Simulation summary

With transition-state theory on r²SCAN+rVV10, we obtain for (2,4-dimethylpentadienyl)(ethylcyclopentadienyl)ruthenium adsorbed on amorphous Al2O3 with 7.2 OH per nm² (1.11 nm² cell) (remark: not checked against measurements; one patch of a glass that a learned potential made; the slab has a lower form) an Arrhenius E_des for intact molecular desorption at 250 °C of 1.12 eV, a log10 of the prefactor of molecular desorption in s⁻¹ at 250 °C of 18.2, a log10[k_des,mol (s⁻¹)] at 150 °C of 4.8, a log10[k_des,mol (s⁻¹)] at 250 °C of 7.4, a log10[k_des,mol (s⁻¹)] at 350 °C of 9.1 and a log10[k_des,mol (s⁻¹)] at 450 °C of 10.4.
With transition-state theory on optB88-vdW//r²SCAN+rVV10, we obtain for MoO2Br2 adsorbed on a full inhibitor layer of acetic acid (bound by AcOH → C2H3O2* + ½ H2; 5.6 per nm²) on TiN(100) (clean surface) (in-plane cell area 1.78 nm²) (remark: not checked against measurements; the adsorbed precursor is ionized, so this holds only at about one per cell; with estimated vibrations) an Arrhenius E_des for intact molecular desorption at 400 °C of 0.70 eV, a log10[k_des,mol (s⁻¹)] at 250 °C of 10.2, a log10[k_des,mol (s⁻¹)] at 400 °C of 11.7 and a log10[k_des,mol (s⁻¹)] at 550 °C of 12.7.
With transition-state theory on rev-vdW-DF2//r²SCAN+rVV10, we obtain for Hf(NO3)4 adsorbed on a full inhibitor layer of acetic acid (bound by AcOH + OH* → C2H3O2* + H2O; 3.4 per nm²) on OH-terminated amorphous SiO2 (4.1 OH nm⁻²) (in-plane cell area 1.45 nm²) (remark: not checked against measurements; one patch of a glass that a learned potential made; the slab has a lower form; with estimated vibrations) an Arrhenius E_des for intact molecular desorption at 250 °C of 1.23 eV, a log10[k_des,mol (s⁻¹)] at 150 °C of 5.9, a log10[k_des,mol (s⁻¹)] at 250 °C of 8.7 and a log10[k_des,mol (s⁻¹)] at 350 °C of 10.6.
Calculations on chlorotrimethylsilane adsorbed on amorphous Si3N4 with 4.3 NH2 and 4.3 NH per nm² (1.16 nm² cell) with transition-state theory on ωB97M-V//r²SCAN+rVV10 (remark: not checked against measurements; one patch of a glass that a learned potential made; the slab has a lower form) yield an Arrhenius E_des for intact molecular desorption at 250 °C of 0.50 eV, a log10[k_des,mol (s⁻¹)] at 150 °C of 10.1, a log10[k_des,mol (s⁻¹)] at 250 °C of 11.3, a log10[k_des,mol (s⁻¹)] at 350 °C of 12.0 and a log10[k_des,mol (s⁻¹)] at 450 °C of 12.6.
Calculations on tricarbonyl(cycloheptatriene)molybdenum adsorbed on clean (110) facet of Mo (in-plane cell area 1.12 nm²) with transition-state theory on optB88-vdW//r²SCAN+rVV10 (remark: not checked against measurements; the adsorbed molecule has a nearly broken bond) yield an Arrhenius E_des for intact molecular desorption at 250 °C of 5.10 eV, a log10[k_des,mol (s⁻¹)] at 150 °C of -40.2, a log10[k_des,mol (s⁻¹)] at 250 °C of -28.5, a log10[k_des,mol (s⁻¹)] at 350 °C of -20.6 and a log10[k_des,mol (s⁻¹)] at 450 °C of -15.0.
With transition-state theory on rev-vdW-DF2//r²SCAN+rVV10, we obtain for (benzene)(1,3-cyclohexadiene)ruthenium adsorbed on bare Ru(0001) (1.01 nm² cell) (remark: this method missed its lab check on desorption; crowded by its periodic images; the adsorbed molecule has a nearly broken bond) an Arrhenius E_des for intact molecular desorption at 250 °C of 3.50 eV, a log10[k_des,mol (s⁻¹)] at 150 °C of -21.9, a log10[k_des,mol (s⁻¹)] at 250 °C of -13.9, a log10[k_des,mol (s⁻¹)] at 350 °C of -8.5 and a log10[k_des,mol (s⁻¹)] at 450 °C of -4.7.
Calculations on HfI4 adsorbed on a full inhibitor layer of aniline (bound by aniline → C6H6N* + ½ H2; 2.0 per nm²), less one molecule per cell, on clean (110) facet of W (in-plane cell area 1.48 nm²) with transition-state theory on r²SCAN+rVV10 (remark: not checked against measurements; with estimated vibrations) yield an Arrhenius E_des for intact molecular desorption at 250 °C of 4.56 eV, a log10 of the prefactor of molecular desorption in s⁻¹ at 250 °C of 18.8, a log10[k_des,mol (s⁻¹)] at 150 °C of -35.5, a log10[k_des,mol (s⁻¹)] at 250 °C of -25.1 and a log10[k_des,mol (s⁻¹)] at 350 °C of -18.1.
With transition-state theory on optB88-vdW//r²SCAN+rVV10, we obtain for bis(dimethylamino)dimethylsilane adsorbed on bare Co(0001) (0.84 nm² cell) (remark: not checked against measurements; crowded by its periodic images) an Arrhenius E_des for intact molecular desorption at 250 °C of 1.15 eV, a log10[k_des,mol (s⁻¹)] at 150 °C of 6.5, a log10[k_des,mol (s⁻¹)] at 250 °C of 9.2, a log10[k_des,mol (s⁻¹)] at 350 °C of 10.9 and a log10[k_des,mol (s⁻¹)] at 450 °C of 12.2.
With transition-state theory on optB88-vdW//r²SCAN+rVV10, we obtain for HfCl4 adsorbed on a full inhibitor layer of 2,2,6,6-tetramethyl-3,5-heptanedione (enol) (bound by Hthd + OH* → C11H19O2* + H2O; 1.7 per nm²), less one molecule per cell, on OH-terminated amorphous HfO2 (6.7 OH nm⁻²) (in-plane cell area 1.19 nm²) (remark: not checked against measurements; one patch of a glass that a learned potential made; with estimated vibrations) an Arrhenius E_des for intact molecular desorption at 250 °C of 2.48 eV, a log10[k_des,mol (s⁻¹)] at 150 °C of -11.3, a log10[k_des,mol (s⁻¹)] at 250 °C of -5.7 and a log10[k_des,mol (s⁻¹)] at 350 °C of -1.8.
With transition-state theory on HSE06-D3(BJ)//r²SCAN+rVV10, we obtain for tricarbonyl(trimethylenemethane)ruthenium adsorbed on a full inhibitor layer of acetic acid (bound by AcOH + OH* → C2H3O2* + H2O; 3.4 per nm²) on amorphous WO3 with an OH density of 4.1 nm⁻², as a model of native W oxide (in-plane cell area 1.46 nm²) (remark: not checked against measurements; one patch of a glass that a learned potential made; with estimated vibrations) an Arrhenius E_des for intact molecular desorption at 250 °C of 0.65 eV, a log10[k_des,mol (s⁻¹)] at 150 °C of 9.8, a log10[k_des,mol (s⁻¹)] at 250 °C of 11.3 and a log10[k_des,mol (s⁻¹)] at 350 °C of 12.3.
With transition-state theory on optB88-vdW//r²SCAN+rVV10, we obtain for bis(tert-butylimido)bis(dimethylamido)molybdenum adsorbed on native oxide of molybdenum, modeled as amorphous MoO3 with 4.1 OH per nm² (in-plane cell area 1.46 nm²) (remark: not checked against measurements; an electron probably moves on adsorption; its electronic state is in doubt; one patch of a glass that a learned potential made; the adsorbed molecule is an ion) an Arrhenius E_des for intact molecular desorption at 250 °C of 1.63 eV, a log10[k_des,mol (s⁻¹)] at 150 °C of 0.4, a log10[k_des,mol (s⁻¹)] at 250 °C of 4.1, a log10[k_des,mol (s⁻¹)] at 350 °C of 6.6 and a log10[k_des,mol (s⁻¹)] at 450 °C of 8.4.
With transition-state theory on HSE06-D3(BJ)//r²SCAN+rVV10, we obtain for tetrakis(dimethylamido)hafnium adsorbed on OH-terminated amorphous Ta2O5 (4.7 OH nm⁻²) (in-plane cell area 1.27 nm²) (remark: not checked against measurements; one patch of a glass that a learned potential made; the slab has a lower form) an Arrhenius E_des for intact molecular desorption at 250 °C of 2.03 eV, a log10[k_des,mol (s⁻¹)] at 150 °C of -1.3, a log10[k_des,mol (s⁻¹)] at 250 °C of 3.3, a log10[k_des,mol (s⁻¹)] at 350 °C of 6.5 and a log10[k_des,mol (s⁻¹)] at 450 °C of 8.7.